Simulation summary

DFT-HSE06 run on wurtzite GaN (P6_3mc, hexagonal), Ca replacing Ga, charge 0, spin 1/2, about Cs symmetry, nucleus: Ga with 4 N at 1.92 to 1.98 Å, 1.98 Å from the atom with the most spin (remark: the isotropic part lacks core polarization) finished: ⁶⁹Ga isotropic hyperfine coupling = -83.4 MHz, Ga-69 dipolar hyperfine constant A_dip (A∥ = A_iso + 2A_dip) = -2.03 MHz
DFT-r2SCAN run on AuAl2 (Fm-3m, cubic), unsupported nanowire of diameter 0.77 nm with its axis along [110], made, 11-atom Al7Au4 repeat unit, axial transport at 300 K (remark: not checked against measurements) finished: ballistic conductance for a Fermi level shift of -0.2 eV = 4.11 G₀, ballistic conductance for a Fermi level shift of -0.1 eV = 4.35 G₀, ballistic conductance for a Fermi level shift of +0.1 eV = 4.80 G₀, ballistic conductance for a Fermi level shift of +0.2 eV = 5.53 G₀
DFT-r2SCAN run on monoclinic HfO2, complex formed by Zr replacing Hf and Ti replacing Hf, defect charge of 0 (remark: such values missed their lab check) finished: O 1s initial-state CLS (binding-energy scale, perfect-crystal reference) of one atom at a distance of 0.5 Å from the defect centre = 0.29 eV, O 1s initial-state CLS (binding-energy scale, perfect-crystal reference) of one atom at a distance of 2.3 Å from the defect centre = 0.03 eV, O 1s initial-state CLS (binding-energy scale, perfect-crystal reference) of one atom at a distance of 2.4 Å from the defect centre = -0.04 eV, O 1s initial-state CLS (binding-energy scale, perfect-crystal reference) of one atom at a distance of 2.5 Å from the defect centre = 0.06 eV, O 1s initial-state CLS (binding-energy scale, perfect-crystal reference) of one atom at a distance of 2.8 Å from the defect centre = 0.42 eV, O 1s EB(defective) − EB(pristine), initial state only, single atom, 3rd highest value of 3 kinds of site at 2.9 Å from the defect centre = -0.17 eV
RPBE on rescaled PBEsol geometries run on Co (P63/mmc), free-standing 3.96 nm thick (0001) film, 20 atomic layers finished: largest local magnetic moment on any atom = 1.76 μB, minimum atomic magnetic moment m_min (negative when opposite to the largest moment) = 1.66 μB, net total of the atom-resolved magnetic moments (20-atom cell) = 33.54 μB
rev-vdW-DF2 run on hydroxylated rutile SnO2(110), with 4.7 terminal OH and 4.7 bridging OH per nm², ordered monolayer of the aminosilane C12H29NSi (O-H* + R-SiMe2(NMe2) → O-SiMe2R* + HNMe2, R = octyl), areal density 3.11 nm⁻², 2-molecule supercell (remark: not checked against measurements; sensitive to the slab's thickness) finished: reaction energy per molecule relative to the uncoated surface and gas-phase molecules (negative = favorable) = -0.66 eV, ΔE_rxn per unit area (vs uncoated surface + gas, negative if exothermic) = -2.0 eV/nm²
r2SCAN+rVV10 on rescaled r2SCAN geometries run on Ru (P6_3/mmc, hexagonal), one sulfur atom captured by a single vacancy, relative to the vacancy-free host, S adjacent to 9 Ru, H2S as S source and H2 as by-product (remark: not checked against measurements) finished: solution energy without ZPE correction = 1.93 eV, solution energy with zero-point vibrational energy (ZPVE) evaluated at the r2SCAN level = 1.83 eV
PW6B95-D3(BJ)//ωB97X-D3(BJ) run on the reactant complex of the gas-phase abstraction Zn(C2H5)2 + Cl → Zn(CH3CH)(C2H5) + HCl, doublet (remark: not checked against measurements) finished: enthalpy change from the free reactants at 298 K = -212.9 kJ mol⁻¹
DLPNO-CCSD(T)/CBS//B3LYP-D4 plus ωB97M-V/SMD solvation run on reaction of aqueous HF2⁻ with SiH2(NH2)-H (H-rich nitride or polysilazane cluster) that breaks the Si-H bond, associative attack at 1 molar etchant, with 3 more water molecules included explicitly (remark: this method missed its lab check) finished: ΔG(INT3) vs. separated reactants (bond broken, new group on the center, 25 °C) = 24.7 kJ mol⁻¹, G(TS4) − G(separated reactants) for H transfer at 25 °C = 40.9 kJ mol⁻¹, G(product complex) − G(separated reactants) at 25 °C = -85.5 kJ mol⁻¹